DFT results

Cs₂Tl [Fm-3m]; PBE; density 3.53 g/cm³; energy above competing phases 141 meV/atom; cohesive energy 1.09 eV/atom; states at Fermi level 0.34 per eV per atom